RPBE gives L12 Ir3Zr [Pm-3m, No. 221] (remark: not checked against measurements) a G/A (ballistic) across (001) of 0.925 ×10¹⁵ S/m², a G/A (ballistic) across (110) of 0.897 ×10¹⁵ S/m², a G/A (ballistic) across (111) of 0.904 ×10¹⁵ S/m² and a ⟨G/A⟩ in the ballistic limit, averaged over all plane normals of 0.910 ×10¹⁵ S/m². HSE06 on r²SCAN geometries predicts that an In atom (bonded to 5 O; 2.47 Å from the defect) at an O vacancy holding one H (charge -1; as H on metal; the missing O was bonded to 3 In and 1 Zn; nearest metals In at 1.7 Å, Zn at 2.1 Å, In at 2.5 Å, In at 2.6 Å and In at 3.4 Å) in amorphous phase of In-Ga-Zn-O with 5:1:3 cation stoichiometry (remark: such values missed their lab check, which had only other elements; a learned potential made the glass; it may ionize in a larger cell; metals trap two of the electrons, and in HSE06 such forms are almost never as stable as charge +1) has an indium-115 quadrupolar coupling C_Q of 200 MHz. r²SCAN gives a pair made of interstitial H and Fe at the Ga position (H_{i}–Fe_{Ga}) in beta-gallium oxide (charge +1, at a 6-fold site of Ga, Cs symmetry, atom: the defect's H, with 1 O as neighbours) an Einstein wavenumber ν̃_E in the stiffest direction with the remaining atoms held fixed of 2023 1/cm, a middle principal Einstein frequency of the atom with the rest of the lattice held fixed of 1367 1/cm and an Einstein-oscillator wavenumber ν̃_E for one atom vibrating along its axis of smallest force constant in an otherwise rigid lattice of 1308 1/cm. CCSD(T)//PBE0-D3(BJ) predicts that the gas-phase reaction BiH2(OH) → BiH + H2O (remark: not checked against measurements; the products need a change of spin) has a single-step barrier height in enthalpy at 298 K of 151.9 kJ/mol.